Computed values

Rh(CH2CHCH2)3/SiH3Cl thermal ALD process for RhSi on Si-terminated RhSi(011) (MnP type, b < a < c setting), doses: 10 Pa for 2 s then 100 Pa for 10 s, with 5 s purges; a mean-field microkinetic model on RPBE//rev-vdW-DF2 (worse than guessing on published processes) (remark: this model missed its lab check; growth from the precursor alone may be false; the precursor already loosens a ligand as it lands; the model has no sink for the precursor's carbon, so any that stays limits growth; some by-products' volatility is assumed); lower bound of the atomic layer deposition temperature window, scanned over 50–400 °C: 225 °C
180° domain wall on the (10-10) plane in wurtzite BeO, the zigzag inversion boundary IDB*; RPA@r²SCAN on r²SCAN+rVV10 geometries (remark: not checked against measurements; in a short cell, with convergence untested); E_DW: 228 mJ/m²; energy barrier for domain-wall motion by one step, per unit area: 534.0 mJ/m²
MgO (Fm-3m, #225), F_O defect, charge +1; DFT (r2SCAN) (remark: such values missed their lab check, which had only other elements; the frozen core may make Mg's shifts 10 to 20% too large); initial-state Mg 2p BE shift vs. the perfect crystal (avg. of 6 atoms, 2.2 Å from defect center): 0.70 eV
rutile-phase TiO2 containing 2 Y in place of Ti and 1 vacant O site per 8 formula units, lowest arrangement found, (001) film at +2% biaxial strain, space group Imm2, the ideal rutile cell's axes a ≤ b, single domain at 0 K and fixed strain; r²SCAN+rVV10 with PBEsol's Born charges and ε∞ (remark: this method missed its lab check; undoped rutile TiO2 comes out much too soft); isotropic average of the static dielectric tensor: 37.0; static dielectric constant ε_s normal to the film plane: 39.3; static ε_r (E ∥ a): 35.9; b-axis static k value: 35.9; static relative permittivity along the c axis: 39.3
one zinc atom incorporated on the nickel sublattice of NiSi at 4.0 Å below the Ni/Si-terminated (111) face, axes b < a < c; BEEF-vdW on rescaled rev-vdW-DF2 geometries (remark: the same calculation in rev-vdW-DF2 missed its lab check on pure metals); substitution energy of Zn for Ni relative to solid Zn and ferromagnetic bulk Ni: 2.01 eV
Pd3Ca2Sb4 (I4/mmm, #139), r2SCAN structure; LAK; ballistic conductance per unit area across the (001) plane: 0.119 ×10¹⁵ S/m²; ballistic conductance per unit area across the (100) plane: 0.434 ×10¹⁵ S/m²; ballistic conductance per unit area across the (110) plane: 0.471 ×10¹⁵ S/m²; ballistic conductance per unit area across the (101) plane: 0.432 ×10¹⁵ S/m²; ballistic conductance per unit area across the (111) plane: 0.470 ×10¹⁵ S/m²
reaction Ni(CH2CHCH2)(Cp)* → Ni(Cp)* + CH2CHCH2* on Si-terminated NiSi2(111); harmonic transition-state theory on optB88-vdW//rev-vdW-DF2 (remark: the same calculation in rev-vdW-DF2 missed its lab check on barriers; DFT didn't follow the whole path); log10 of the forward rate constant in s⁻¹ at 200 °C: 11.4; log10 of the forward rate constant in s⁻¹ at 300 °C: 11.8; log10 of the forward rate constant in s⁻¹ at 400 °C: 12.2; log₁₀(k_−1/s⁻¹), reverse step, per site with θ = 1 for each reacting adsorbate, T = 300 °C: 2.4; log10 of the reactive sticking coefficient at 300 °C: 0.0
alpha-quartz SiO2 (P3221), Pb on Si's site; DD-RSH-CAM; r_min(Pb–O), charge state q = -2: 2.12 angstrom; Δr(Pb) from the lattice site, q = -2: 0.72 angstrom